PET-MAD-S 1.6 (machine-learned potential) predicts that Al8Cu4Lu in I4/mmm, #139 has a ΔE_f of -0.33 eV per atom.